Calculated properties

HSE06 on r2SCAN geometries gives an In atom (bonded to 5 O; to 6 O without the defect; 3.20 Å from the defect) at an O vacancy holding two H (charge 0; as two H on metals; the missing O was bonded to 2 In and 1 Zn; nearest metals In at 2.1 Å, In at 2.5 Å, Zn at 2.5 Å, Zn at 2.6 Å and Zn at 3.7 Å) in amorphous InGaZnO4 of low density (4.75 g/cm³) (remark: such values missed their lab check, which had only other elements; a learned potential made the glass) a ¹¹⁵In C_Q of 114 MHz. r2SCAN gives an In atom (bonded to 5 O; to 6 O without the defect; 2.39 Å from the defect) at an O vacancy (charge +2; the missing O was bonded to 2 In and 1 Ga; nearest metals In at 2.2 Å, In at 2.4 Å, Ga at 2.8 Å, Ga at 3.1 Å and Ga at 3.4 Å) in amorphous In-Ga-O with In:Ga = 1:1 (remark: such values missed their lab check, which had only other elements; a learned potential made the glass; includes a lasting rearrangement of the glass) a ¹¹⁵In C_Q of -430 MHz and an electric field gradient asymmetry parameter of 0.63. r2SCAN predicts that an In atom (bonded to 5 O; 2.67 Å from the defect) at an O vacancy holding one H (charge +1; as H on metal; the missing O was bonded to 3 In and 1 Zn; nearest metals In at 1.9 Å, In at 2.5 Å, Zn at 2.6 Å, In at 2.7 Å and In at 3.3 Å) in amorphous In-Ga-Zn oxide (In:Ga:Zn = 2:1:1) (remark: such values missed their lab check, which had only other elements; a learned potential made the glass; includes a lasting rearrangement of the glass) has a ¹¹⁵In C_Q of 253 MHz and an electric field gradient asymmetry parameter of 0.18. r2SCAN with semicore states predicts that an In atom (bonded to 6 O at 2.13 to 2.27 Å) in amorphous In-Ga-Zn oxide (In:Ga:Zn = 3:1:2) (defect-free, quenched sample 2) (remark: such values missed their lab check, which had only other elements; a learned potential made the glass) has a ¹¹⁵In C_Q of -163 MHz. HSE06 on r2SCAN geometries predicts that an In atom (bonded to 6 O; 3.07 Å from the defect) at interstitial H (charge +1; as a hydroxyl; nearest metals Zn at 2.4 Å, Zn at 2.6 Å, In at 2.6 Å, In at 2.8 Å and In at 3.0 Å) in amorphous In-Zn-O with In:Zn = 1:1 (remark: such values missed their lab check, which had only other elements; a learned potential made the glass) has a ¹¹⁵In C_Q of -230 MHz. r2SCAN gives an In atom (bonded to 6 O at 2.14 to 2.37 Å) in a-In–Ga–Zn–O with cation ratio In:Ga:Zn = 3:1:1 (pristine, quenched model 3) (remark: such values missed their lab check, which had only other elements; a learned potential made the glass) a ¹¹⁵In C_Q of -100 MHz and an electric field gradient asymmetry parameter of 0.71. LAK on r2SCAN geometries predicts that an In atom (bonded to 5 O at 2.05 to 2.27 Å) in amorphous In-Ga-Zn oxide (In:Ga:Zn = 4:1:1) (defect-free, quenched sample 3) (remark: such values missed their lab check, which had only other elements; a learned potential made the glass) has a ¹¹⁵In C_Q of -114 MHz. HSE06 on r2SCAN geometries predicts that an In atom (bonded to 6 O; 2.73 Å from the defect) at interstitial H (charge -1; as a hydroxyl; nearest metals Zn at 2.3 Å, Zn at 2.5 Å, Zn at 2.7 Å, In at 2.7 Å and In at 2.8 Å) in a-In–Ga–Zn–O with cation ratio In:Ga:Zn = 4:2:3 (remark: such values missed their lab check, which had only other elements; a learned potential made the glass; it may ionize in a larger cell; metals trap two of the electrons, and in HSE06 such forms are almost never as stable as charge +1) has a ¹¹⁵In C_Q of -173 MHz. r2SCAN predicts that an In atom (bonded to 4 O; to 6 O without the defect; 2.47 Å from the defect) at an O vacancy (charge 0; the missing O was bonded to 4 In; nearest metals In at 1.7 Å, In at 1.8 Å, In at 2.5 Å, Zn at 2.9 Å and In at 2.9 Å) in amorphous In-Zn oxide (In:Zn = 1:2) (remark: such values missed their lab check, which had only other elements; a learned potential made the glass; includes a lasting rearrangement of the glass) has a ¹¹⁵In C_Q of -266 MHz and an electric field gradient asymmetry parameter of 0.13. LAK on r2SCAN geometries gives an In atom (bonded to 5 O; 3.72 Å from the defect) at interstitial H (charge +1; as a hydroxyl; nearest metals Ga at 2.3 Å, In at 2.5 Å, Ga at 2.7 Å, Ga at 2.8 Å and In at 3.1 Å) in amorphous In-Ga oxide (In:Ga = 1:2) (remark: such values missed their lab check, which had only other elements; a learned potential made the glass) a ¹¹⁵In C_Q of 347 MHz. LAK on r2SCAN geometries gives an In atom (bonded to 6 O at 2.15 to 2.33 Å) in amorphous In-Ga-O with In:Ga = 3:1 (pristine, quenched model 1) (remark: such values missed their lab check, which had only other elements; a learned potential made the glass) a ¹¹⁵In C_Q of 152 MHz. LAK on r2SCAN geometries predicts that an In atom (bonded to 6 O at 2.11 to 2.37 Å) (the lower in coupling of 2 such) in amorphous In2O3 (defect-free, quenched sample 3) (remark: such values missed their lab check, which had only other elements; a learned potential made the glass) has a ¹¹⁵In C_Q of -208 MHz.